Simulation summary

Compound	System	Theory	Remark	Result
bare Mo(110) facet	reaction MoCl5 → MoCl4* + Cl* (dissociative adsorption), 1.12 nm² cell	RPBE//r²SCAN+rVV10	not checked against measurements; other bonds change too	energy of the product relative to the separated reactants -4.95 eV
bare Rh(111) facet	reaction Cu(acac)2 → Cu(acac)* + acac* (dissociative adsorption), 0.99 nm² cell	rev-vdW-DF2//r²SCAN+rVV10	not checked against measurements; its electronic state is in doubt; r2SCAN+rVV10's magnetism here may be an artefact	energy of the product relative to the separated reactants -2.97 eV
a-MoO3 with 4.1 OH/nm² (Mo native oxide model)	reaction O-H* + HfCl4 → O-HfCl3* + HCl at a full inhibitor layer of 3-hexyne (bound by hexyne + H* → C6H11*; 2.7 per nm²), 1.46 nm² cell	rev-vdW-DF2//r²SCAN+rVV10	not checked against measurements; one patch of a glass that a learned potential made	reaction energy between isolated reactants and isolated products 0.62 eV
α-cristobalite SiO2(101) with surface densities of 2.4 × 10^14 cm⁻² OSiMe3 and 2.4 × 10^14 cm⁻² OH	etch step (*O)Si(CH3)3 + FNO(g) → (*O)SiF(CH3)2 + CH3(NO)(g) (FNO replacing CH3), 1.63 nm² cell	ωB97M-V//r²SCAN+rVV10	not checked against measurements; a structure isn't fully relaxed	reaction energy with products still adsorbed, relative to the separated reactants -2.49 eV
bare Co(0001)	reaction Zr(NMe2)4 → Zr(NMe2)3* + NMe2* (Zr(NMe2)4 = tetrakis(dimethylamido)zirconium), 0.84 nm² cell	rev-vdW-DF2//r²SCAN+rVV10	not checked against measurements	E(adsorbed products) − E(separated reactants) -2.14 eV
CH3CH(CH3)CH2C(CH3)CH3(a) → CH3CH(CH3)CHC(CH3)CH3(a) + H(a) on the Ru(10-11) facet	-	r²SCAN+rVV10//rev-vdW-DF2	not checked against measurements	ΔrE for separately adsorbed species -0.79 eV
reaction NH* + O* → OH* + N* on Si-terminated ZrSi2(021) (axes c < a < b)	-	rev-vdW-DF2	not checked against measurements	ΔrE for separately adsorbed species 0.69 eV
amorphous TiO2 surface with an OH density of 4.1 nm⁻²	reaction [C4H9O3P]H* + MoCl5 → [C4H9O3P]MoCl4* + HCl at a full inhibitor layer of butylphosphonic acid (bound by BuPO3H2 + OH* → PC4H10O3* + H2O; 3.4 per nm²), 1.46 nm² cell	HSE06-D3(BJ)//r²SCAN+rVV10	not checked against measurements; one patch of a glass that a learned potential made	reaction energy between isolated reactants and isolated products 0.19 eV